Simulation summary

Pd3AuIn (Cmcm), (100) surface, 6.9 Å film by HSE06 → vacuum work function 4.81 eV
tetragonal SrRhGa (P4/nmm), (100)-oriented surface, film thickness 4.4 Å by HSE06 → vacuum work function 3.03 eV
rhombohedral Zr$_2$C (R-3m), (11-20)-oriented surface, film thickness 6.6 Å by r2SCAN+rVV10 → computed bandgap 0.00 eV
YScIrZn (F-43m), (110) surface, 4.7 Å film by optB88-vdW → electronic DOS in a window of about ±0.2 eV centered on the Fermi energy 1.077 states/eV per atom
PbHg3Se4 (I-42m) by LDA → conduction-band effective mass 0.22 m0
rhombohedral AuIn$_2$Sn$_2$Sb (R-3m), (11-20)-oriented surface, film thickness 10.8 Å by PBEsol → vacuum work function 4.19 eV
Zr8C3N2 (C2/m), (110) surface, 16.7 Å film by LDA (remark: doubtful: it includes the strain energy of another functional's geometry) → γ$_{surf}$ 2.50 J m⁻²
cubic Nb$_6$NiAu (Pm-3), point defect $\mathrm{Vac_{Au}}^{×}$, 32 atoms per supercell, pure elements as reference by AM05 (remark: doubtful: it includes the strain energy of another functional's geometry) → energy of formation 3.73 eV
hexagonal MgTi$_2$C (P6$_3$/mmc), (11-20)-oriented surface, film thickness 7.7 Å by PBEsol → γ$_{surf}$ 2.21 J m⁻²
Hg3STe2 (I-4m2), (100) surface, 4.5 Å film by LAK (remark: doubtful: it includes the strain energy of another functional's geometry) → γ$_{surf}$ 0.12 J m⁻²
Ba2SrCl6 (Immm) by PBEsol → cell volume per atom 30.1 Å3/atom
Heusler FeCo$_2$Ge by PBEsol+DMFT → largest long-lived d-shell local moment in the paramagnetic state 2.573 Bohr magnetons, max. instantaneous d moment 2.761 Bohr magnetons